With r2SCAN, we obtain for CeMgZr3N6 in No. 11 a mean linear thermal expansion at 300 K in the full quasi-harmonic approximation by r2SCAN of 9.2 10⁻⁶/K and a share of the positive part of the expansion at 300 K that modes with a negative Grüneisen parameter cancel, by r2SCAN of 0.00 %.

With r2SCAN, we obtain for Y6Ge4SiTe in No. 63 a mean linear thermal expansion at 300 K in the full quasi-harmonic approximation by r2SCAN of 13.3 10⁻⁶/K and a share of the positive part of the expansion at 300 K that modes with a negative Grüneisen parameter cancel, by r2SCAN of 0.00 %.

Calculations on CaMn2P2 in No. 164 with r2SCAN yield a mean linear thermal expansion at 300 K in the full quasi-harmonic approximation by r2SCAN of 12.5 10⁻⁶/K, a share of the positive part of the expansion at 300 K that modes with a negative Grüneisen parameter cancel, by r2SCAN of 0.00 %, a lowest thermal expansion in any direction at 300 K by r2SCAN of 10.8 10⁻⁶/K and a highest thermal expansion in any direction at 300 K by r2SCAN of 14.3 10⁻⁶/K.

Calculations on K2LaSb3O10 in P23 with r2SCAN yield a mean linear thermal expansion at 300 K in the full quasi-harmonic approximation by r2SCAN of 7.9 10⁻⁶/K and a share of the positive part of the expansion at 300 K that modes with a negative Grüneisen parameter cancel, by r2SCAN of 0.00 %.